r²SCAN+rVV10 gives the (1 1 1) facet of ZrTaOs2 (Fm-3m, #225) a work function φ of 3.24 eV. DFT (r2SCAN) predicts that the (20-25) facet of Mg2CuZn3 (R-3m, #166) has a work function φ of 3.93 eV. r²SCAN+rVV10 predicts that the (0 0 1) facet of SrIr2As2 (I4/mmm, #139) has a work function φ of 1.99 eV. DFT (r2SCAN) predicts that the (2 1 1) facet of Y3InN (Pm-3m, #221) has a work function φ of 2.86 eV. DFT (r2SCAN) predicts that the (2 1 0) facet of HfCoGe (Pnma, #62) has a work function φ of 4.36 eV. r²SCAN+rVV10 gives the (0 1 0) facet of Na2Ca9Sn3O4 (Cmmm, #65) a work function φ of 1.93 eV. rev-vdW-DF2 predicts that the (01-12) facet of SnTe2 (P-3m1, #164) has a work function φ of 5.01 eV. r²SCAN+rVV10 predicts that the (1 1 2) facet of LaAgSb2 (P4/nmm, #129) has a work function φ of 4.19 eV. DFT (r2SCAN) predicts that the (0 1 1) facet of ZrSiSb (Pnma, #62) has a work function φ of 4.71 eV. DFT (r2SCAN) gives the (1 1 0) facet of L12 Ni3Ge a work function φ of 4.69 eV. DFT (r2SCAN) predicts that the (001) surface of Gd2GaHf3N3 (C2/m) has a work function φ of 2.38 eV. DFT (PBEsol) predicts that the (0 1 0) facet of Ti3InGaB4 (Pmn2_1, #31) has a work function φ of 4.24 eV. DFT (r2SCAN) predicts that the (10-10) facet of ScTi6Ru7 (R-3, #148) has a work function φ of 4.07 eV. DFT (r2SCAN) gives the (21-30) surface of C14 ZrAl2 (P63/mmc) a work function φ of 3.98 eV. DFT (r2SCAN) gives the (1 1 5) facet of Sc5Ti2Al13 (P4/mmm, #123) a work function φ of 4.14 eV. DFT (r2SCAN) predicts that the (01-12) facet of Zr2WOs3 (R-3m, #166) has a work function φ of 4.16 eV. r²SCAN+rVV10 gives the (10-14) facet of Li2Rh3Sn (P-3m1, #164) a work function φ of 4.09 eV. DFT (r2SCAN) gives the (0 0 1) facet of Ti5V4C6 (C2/m, #12) a work function φ of 4.58 eV. DFT (r2SCAN) predicts that the (0 0 1) facet of Y4Pt9Al27 (C2/m, #12) has a work function φ of 4.01 eV. DFT (r2SCAN) gives the (1 0 1) facet of AlCr2O6 (P4_2/mnm, #136) a work function φ of 6.50 eV. DFT (r2SCAN) predicts that the (1 0 1) facet of LaCo3Ga4 (P4/mmm, #123) has a work function φ of 3.36 eV. DFT (r2SCAN) gives the (1 1 0) facet of Li2PdAl (F-43m, #216) a work function φ of 3.84 eV. DFT (r2SCAN) gives the (5 1 0) facet of MnFe5Si4 (C2/m, #12) a work function φ of 4.68 eV. r²SCAN+rVV10 predicts that the (1 0 1) facet of Ru2ZnSn (P4/mmm, #123) has a work function φ of 4.34 eV. DFT (r2SCAN) predicts that the (100) surface of TiTa3Si2 (Cmmm) has a work function φ of 4.58 eV. DFT (r2SCAN) gives the (0 1 0) facet of CsTiNb2W8Si22N44 (Pm, #6) a work function φ of 3.26 eV. r²SCAN+rVV10 gives the (2 1 0) facet of Ba2Ga (Pnma, #62) a work function φ of 2.50 eV. r²SCAN+rVV10 predicts that the (10-12) facet of AlB2-type MgB2 (P6/mmm, #191) has a work function φ of 3.59 eV. DFT (r2SCAN) gives the (0 1 0) facet of HfTi2Si6 (Cmcm, #63) a work function φ of 4.19 eV. DFT (r2SCAN) predicts that the (110) surface of Au3Zn (Cmce) has a work function φ of 4.89 eV. DFT (PBEsol) gives the (1 1 0) facet of HfRuIrIn (F-43m, #216) a work function φ of 4.47 eV. DFT (r2SCAN) gives the (103) surface of TiRe2 (I4/mmm) a work function φ of 4.75 eV.